amorphous 2:2:1 indium-gallium-zinc oxide, O atom (bonded to 2 In and 1 Ga at 1.84 to 2.19 Å), defect-free, quenched sample 5 by HSE06 on r2SCAN geometries (remark: such values missed their lab check; a learned potential made the glass) → quadrupole coupling C_Q of ¹⁷O -3.40 MHz
a-InGaZnO4 at a low density of 4.75 g/cm³, O atom (bonded to 2 In and 1 Ga; 3.66 Å from the defect) at an O vacancy (charge 0; the missing O was bonded to 3 In; nearest metals In at 1.7 Å, In at 1.9 Å, In at 2.0 Å, Zn at 3.1 Å and Zn at 3.4 Å) by r²SCAN (remark: such values missed their lab check; a learned potential made the glass) → quadrupole coupling C_Q of ¹⁷O -4.19 MHz, field-gradient asymmetry η 0.43
amorphous InZnO_x (In/Zn = 1/3), O atom (bonded to 4 Zn; to 1 In and 3 Zn without the defect; 3.47 Å from the defect) at an O vacancy (charge 0; the missing O was bonded to 2 In and 2 Zn; nearest metals In at 1.7 Å, Zn at 2.3 Å, In at 2.5 Å, Zn at 2.6 Å and Zn at 3.1 Å) by HSE06 on r2SCAN geometries (remark: such values missed their lab check; a learned potential made the glass; it may ionize in a larger cell; includes a lasting rearrangement of the glass) → quadrupole coupling C_Q of ¹⁷O -2.20 MHz
amorphous 1:3:2 indium-gallium-zinc oxide, O atom (bonded to 2 Ga and 1 Zn at 1.92 to 2.00 Å), defect-free, quenched sample 2 by HSE06 on r2SCAN geometries (remark: such values missed their lab check; a learned potential made the glass) → quadrupole coupling C_Q of ¹⁷O 3.93 MHz
amorphous 1:1:2 indium-gallium-zinc oxide, O atom (bonded to 1 Ga and 2 Zn; 2.40 Å from the defect) at interstitial H (charge +1; as a hydroxyl; nearest metals Ga at 2.4 Å, Zn at 2.6 Å, Zn at 2.8 Å, Ga at 2.8 Å and In at 3.0 Å) by HSE06 on r2SCAN geometries (remark: such values missed their lab check; a learned potential made the glass) → quadrupole coupling C_Q of ¹⁷O 5.41 MHz
amorphous 2:1:2 indium-gallium-zinc oxide, O atom (bonded to 1 In and 2 Zn; 2.66 Å from the defect) at interstitial H (charge -1; as H on metal; nearest metals In at 1.8 Å, Zn at 1.8 Å, In at 3.0 Å, Zn at 3.1 Å and Zn at 3.2 Å) by HSE06 on r2SCAN geometries (remark: such values missed their lab check; a learned potential made the glass; usually not the lowest form at this charge) → quadrupole coupling C_Q of ¹⁷O 5.25 MHz
amorphous InGaO_x (In/Ga = 3/1), O atom (bonded to 3 In at 2.07 to 2.25 Å), defect-free, quenched sample 4 by LAK on r2SCAN geometries (remark: such values missed their lab check; a learned potential made the glass) → quadrupole coupling C_Q of ¹⁷O -3.01 MHz
amorphous GaZnO_x (Ga/Zn = 1/2), O atom (bonded to 1 Ga and 3 Zn; 3.21 Å from the defect) at interstitial H (charge -1; as a hydroxyl; nearest metals Ga at 2.3 Å, Zn at 2.4 Å, Ga at 2.7 Å, Ga at 2.8 Å and Zn at 2.9 Å) by r²SCAN (remark: such values missed their lab check; a learned potential made the glass; metals trap two of the electrons, and in HSE06 such forms are almost never as stable as charge +1) → quadrupole coupling C_Q of ¹⁷O 2.92 MHz, field-gradient asymmetry η 0.46
amorphous 4:2:3 indium-gallium-zinc oxide, O atom (bonded to 1 In, 1 Ga and 1 Zn at 1.80 to 2.14 Å), defect-free, quenched sample 1 by LAK on r2SCAN geometries (remark: such values missed their lab check; a learned potential made the glass) → quadrupole coupling C_Q of ¹⁷O -3.24 MHz
amorphous InZnO_x (In/Zn = 1/1), O atom (bonded to 1 In and 3 Zn; 3.51 Å from the defect) at interstitial H (charge -1; as a hydroxyl; nearest metals In at 2.3 Å, In at 2.7 Å, Zn at 2.8 Å, In at 2.8 Å and Zn at 3.0 Å) by LAK on r2SCAN geometries (remark: such values missed their lab check; a learned potential made the glass; it may ionize in a larger cell; metals trap two of the electrons, and in HSE06 such forms are almost never as stable as charge +1; includes a lasting rearrangement of the glass) → quadrupole coupling C_Q of ¹⁷O 1.66 MHz
amorphous InGaO_x (In/Ga = 1/1), O atom (bonded to 3 In; 2.71 Å from the defect) at an O vacancy holding two H (charge 0; as two H on metals; the missing O was bonded to 2 In and 1 Ga; nearest metals Ga at 1.9 Å, In at 2.1 Å, In at 2.2 Å, Ga at 3.6 Å and In at 3.7 Å) by HSE06 on r2SCAN geometries (remark: such values missed their lab check; a learned potential made the glass) → quadrupole coupling C_Q of ¹⁷O 4.69 MHz
amorphous In2O3, O atom (bonded to 4 In; 3.45 Å from the defect) at interstitial H (charge -1; as a hydroxyl; nearest metals In at 2.7 Å, In at 2.9 Å, In at 2.9 Å, In at 3.0 Å and In at 3.2 Å) by HSE06 on r2SCAN geometries (remark: such values missed their lab check; a learned potential made the glass; the structure isn't a minimum in HSE06; it may ionize in a larger cell; metals trap two of the electrons, and in HSE06 such forms are almost never as stable as charge +1; includes a lasting rearrangement of the glass) → quadrupole coupling C_Q of ¹⁷O 2.71 MHz